Calculated properties

the reaction (CH3)2NNH2* → N(CH3)2* + NH2* on Ir(111) precovered with 7.8 Cl per nm², 1.03 nm² cell / harmonic transition-state theory on rev-vdW-DF2 (remark: this method missed its lab check on clean surfaces' barriers; the barrier may be too high, as the path starts above the reactants' lowest state; the saddle has no imaginary mode on a rigid slab; the layer rearranges into a higher form than its reference, and a lower one may exist; the search may have missed a lower arrangement of the layer; may be too fast, as any rise to the separated fragments isn't counted) / log10 of the forward rate coefficient in s⁻¹ at 200 °C: -2.1 / log10 of the forward rate coefficient in s⁻¹ at 300 °C: 0.7 / log10 of the forward rate coefficient in s⁻¹ at 400 °C: 2.6
step HCOOH* → HCOO* + H* on hfac-precovered Rh(211) (1.7 hfac/nm²), 1.78 nm² cell, hfac: hexafluoroacetylacetonate / harmonic transition-state theory on optB88-vdW//rev-vdW-DF2 (remark: the same calculation in rev-vdW-DF2 missed its lab check on clean surfaces' barriers; the layer has a lower arrangement that the search missed; the search may have missed a lower arrangement of the layer) / log10 of the forward rate coefficient in s⁻¹ at 200 °C: 8.6 / log10 of the forward rate coefficient in s⁻¹ at 300 °C: 9.4 / log10 of the forward rate coefficient in s⁻¹ at 400 °C: 10.0 / log10 of the backward rate constant in site⁻¹ s⁻¹ at 300 °C and unit coverages: 2.7
MoO2Br2* → MoO2Br* + Br* on Mo(110) precovered with 14.3 Al/nm², periodic surface cell of 1.12 square nanometres / harmonic transition-state theory on r2SCAN+rVV10//rev-vdW-DF2 (remark: the same calculation in rev-vdW-DF2 missed its lab check on clean surfaces' barriers; an adsorbed state may be short-lived; it may split as it lands; may be too fast, as any rise to the separated fragments isn't counted) / log10 of the forward rate coefficient in s⁻¹ at 200 °C: 5.9 / log10 of the forward rate coefficient in s⁻¹ at 300 °C: 7.1 / log10 of the forward rate coefficient in s⁻¹ at 400 °C: 7.9